Calculated properties

Tl3PO4 (P63) | r²SCAN | n-type DOS effective mass: 2.1 m₀ | effective density of states in the conduction band at 300 K: 7.5e+19 cm^-3 | spacing of the two lowest CBs: 0.29 eV | m$_h$: 1.4 m₀ | valence-band density-of-states effective mass: 4.4 m₀ | effective density of states in the valence band at 300 K: 2.3e+20 cm^-3
orthorhombic AgPb$_2$PaS$_5$ (No. 36) | r2SCAN+rVV10 | n-type DOS effective mass: 11 m₀ | effective density of states in the conduction band at 300 K: 9.5e+20 cm^-3 | spacing of the two lowest CBs: 0.00 eV | m$_h$: 1.7 m₀ | valence-band density-of-states effective mass: 2.7 m₀ | effective density of states in the valence band at 300 K: 1.1e+20 cm^-3
triclinic tetraphosphorus decasulfide (No. 2) | r2SCAN+rVV10 | n-type DOS effective mass: 3.4 m₀ | effective density of states in the conduction band at 300 K: 1.6e+20 cm^-3 | spacing of the two lowest CBs: 0.01 eV | m$_h$: 3.9 m₀ | valence-band density-of-states effective mass: 6.4 m₀ | effective density of states in the valence band at 300 K: 4.1e+20 cm^-3
Li2ZnSiSe4 (I-4) | r²SCAN | n-type DOS effective mass: 1.0 m₀ | effective density of states in the conduction band at 300 K: 2.7e+19 cm^-3 | spacing of the two lowest CBs: 0.05 eV | m$_h$: 1.2 m₀ | valence-band density-of-states effective mass: 2.4 m₀ | effective density of states in the valence band at 300 K: 9.2e+19 cm^-3
monoclinic Cs$_3$La$_2$PuS$_6$ (No. 12) | r2SCAN+rVV10 | n-type DOS effective mass: 10 m₀ | effective density of states in the conduction band at 300 K: 8e+20 cm^-3 | energy separation to the next conduction band of the same spin: 0.07 eV | energy offset to the CBM of the other spin channel: 0.32 eV | valence-band density-of-states effective mass: 14 m₀ | effective density of states in the valence band at 300 K: 1.3e+21 cm^-3
monoclinic barium azide (No. 11) | r²SCAN | n-type DOS effective mass: 1.8 m₀ | effective density of states in the conduction band at 300 K: 6e+19 cm^-3 | spacing of the two lowest CBs: 0.25 eV | m$_h$: 5.3 m₀ | valence-band density-of-states effective mass: 6.0 m₀ | effective density of states in the valence band at 300 K: 3.7e+20 cm^-3
triclinic C$_{10}$H$_{12}$IN$_3$O (No. 2) | r2SCAN+rVV10 | n-type DOS effective mass: 8.9 m₀ | effective density of states in the conduction band at 300 K: 6.6e+20 cm^-3 | spacing of the two lowest CBs: 0.01 eV | m$_h$: 16 m₀ | valence-band density-of-states effective mass: 9.6 m₀ | effective density of states in the valence band at 300 K: 7.4e+20 cm^-3
rhombohedral NaTl$_3$Np$_3$S$_8$ (No. 166) | r2SCAN+rVV10 | n-type DOS effective mass: 3.6 m₀ | effective density of states in the conduction band at 300 K: 1.7e+20 cm^-3 | energy separation to the next conduction band of the same spin: 0.00 eV | energy offset to the CBM of the other spin channel: 0.11 eV | m$_h$: 1.5 m₀ | valence-band density-of-states effective mass: 1.3 m₀
orthorhombic MnCrVO$_4$ (No. 74) | r2SCAN+U | n-type DOS effective mass: 3.4 m₀ | effective density of states in the conduction band at 300 K: 1.5e+20 cm^-3 | energy separation to the next conduction band of the same spin: 0.19 eV | energy offset to the CBM of the other spin channel: 0.82 eV | m$_h$: 5.2 m₀ | valence-band density-of-states effective mass: 4.2 m₀
orthorhombic Na$_2$CuMgCl$_5$ (No. 36) | r²SCAN | n-type DOS effective mass: 0.39 m₀ | effective density of states in the conduction band at 300 K: 6.1e+18 cm^-3 | spacing of the two lowest CBs: 1.11 eV | m$_h$: 6.6 m₀ | valence-band density-of-states effective mass: 7.7 m₀ | effective density of states in the valence band at 300 K: 5.4e+20 cm^-3
LiInNb3Cl9 (P-1) | r²SCAN | n-type DOS effective mass: 12 m₀ | effective density of states in the conduction band at 300 K: 1.1e+21 cm^-3 | spacing of the two lowest CBs: 0.00 eV | m$_h$: 2.0 m₀ | valence-band density-of-states effective mass: 1.8 m₀ | effective density of states in the valence band at 300 K: 5.9e+19 cm^-3
BiNiSbO6 (P42nm) | r2SCAN+U | n-type DOS effective mass: 0.24 m₀ | effective density of states in the conduction band at 300 K: 2.9e+18 cm^-3 | energy separation to the next conduction band of the same spin: 1.67 eV | m$_h$: 8.9 m₀ | valence-band density-of-states effective mass: 14 m₀ | effective density of states in the valence band at 300 K: 1.3e+21 cm^-3
orthorhombic RbHgSe (No. 25) | r2SCAN+rVV10 | n-type DOS effective mass: 0.69 m₀ | effective density of states in the conduction band at 300 K: 1.4e+19 cm^-3 | spacing of the two lowest CBs: 0.65 eV | m$_h$: 1.8 m₀ | valence-band density-of-states effective mass: 2.4 m₀ | effective density of states in the valence band at 300 K: 9.5e+19 cm^-3
trigonal LiYZnP$_2$ (No. 156) | r²SCAN | n-type DOS effective mass: 1.5 m₀ | effective density of states in the conduction band at 300 K: 4.8e+19 cm^-3 | spacing of the two lowest CBs: 1.63 eV | m$_h$: 0.32 m₀ | valence-band density-of-states effective mass: 0.61 m₀ | effective density of states in the valence band at 300 K: 1.2e+19 cm^-3
triclinic SeF (No. 1) | r2SCAN+rVV10 | n-type DOS effective mass: 2.2 m₀ | effective density of states in the conduction band at 300 K: 8.3e+19 cm^-3 | spacing of the two lowest CBs: 0.52 eV | m$_h$: 1.9 m₀ | valence-band density-of-states effective mass: 3.1 m₀ | effective density of states in the valence band at 300 K: 1.4e+20 cm^-3
trigonal BiPdSbO$_6$ (No. 163) | r²SCAN | n-type DOS effective mass: 7.1 m₀ | effective density of states in the conduction band at 300 K: 4.7e+20 cm^-3 | spacing of the two lowest CBs: 0.14 eV | m$_h$: 2.0 m₀ | valence-band density-of-states effective mass: 6.9 m₀ | effective density of states in the valence band at 300 K: 4.5e+20 cm^-3